Calculated properties

Compound  Space group  Case  Theory  Remark  Result
InCuCoSc  F-43m  -  N12  doubtful  largest spin moment on one atom 0.129 μB
Co3RbO6  -  film, in (010) orientation,, roughly 13 angstroms thick, using the ordered phase's crystallographic axes, outermost cobalt atoms replaced by iridium  PBEsol+U  -  largest spin moment on one atom 3.175 μB
MoHfO4  I41/amd  (110)-oriented surface, 5.3 Å thick  r²SCAN  -  largest spin moment on one atom 1.431 μB
Ag2CrGaF8  Cmmm  (010) surface, 11.4 Å film  HSE06  -  largest spin moment on one atom 2.570 μB
CuGeO3  C2/m  sheet, 2 layers  EV93  not the ground state  largest spin moment on one atom 0.633 μB
LuH2O2Cl  Pnma  N substituting for O (site 2 of 2), 12.5% N  r2SCAN+D3(BJ)  doubtful: the result may have an error that comes from the set-up or the analysis  largest spin moment on one atom 0.254 μB
PbMnBr4  P2/m  sheet, 1 layer  r2SCAN+rVV10  -  largest spin moment on one atom 4.622 μB
Rh2O3(II)-type diiron trioxide  -  point defect Se(O) (site 1 of 2), 1 in every 24 substituted  HSE06  -  largest spin moment on one atom 4.248 μB
FeLaCa2O6  R-3  -  r²SCAN  not the ground state  largest spin moment on one atom 2.564 μB
CdI2-type VBr2  P-3m1  -  MS0  not the ground state  largest spin moment on one atom 2.681 μB
γ-tungstia  -  point defect Cd(W) (site 2 of 2), 1 in every 8 substituted  r²SCAN  -  largest spin moment on one atom 1.208 μB
hexagonal perovskite rubidium cobalt trichloride  P63/mmc  (11-20)-oriented surface, 10.4 Å thick  r2SCAN+rVV10  -  largest spin moment on one atom 2.639 μB
BaFeS2O8  P-3  -  r2SCAN+rVV10  -  largest spin moment on one atom 3.592 μB
AlMnTlF6  P312  point defect Tl(i)^{×}, cell size N_atoms = 27  r²SCAN  -  largest spin moment on one atom 4.417 μB
Pt2VS4Te2  C2/m  -  MS0  -  largest spin moment on one atom 1.541 μB
ZnVSrF6  P312  -  r2SCAN+rVV10  -  largest spin moment on one atom 2.432 μB
Y2MnAsO8  I-4m2  (100) surface, 10.6 Å film  LDA  -  largest spin moment on one atom 1.675 μB
In2MnHfTiS6  C2  -  PBEsol  -  largest spin moment on one atom 3.778 μB; energy of mixing from In2MnHf2S6 and In2MnTi2S6 in the C2/m structure 6.404 meV/atom
In3CuSc12  P4/mmm  point defect Cd(In) (site 1 of 2), 1 in every 6 substituted  PBEsol  -  largest spin moment on one atom 0.342 μB
Eu2PBr  R-3m  (11-20)-oriented surface, 4.2 Å thick  HSE06  -  largest spin moment on one atom 6.916 μB
paramelaconite (Cu4O3)  -  point defect Cr(Cu) (2-fold site), 1 in every 16 substituted  HISS  doubtful: differences from other cells or methods may come from unequal k-meshes, smearings or other settings  largest spin moment on one atom 3.475 μB
CuSr2P2O8  C2/m  (001)-oriented surface, 12.6 Å thick  r²SCAN  not the ground state  largest spin moment on one atom 0.695 μB
CrPO5  P4/n  2D sheet, 2-layer slab  r2SCAN+rVV10  -  largest spin moment on one atom 0.877 μB
FeSnMgF6  C2  (100)-oriented surface, 10.5 Å thick  r²SCAN  -  largest spin moment on one atom 3.509 μB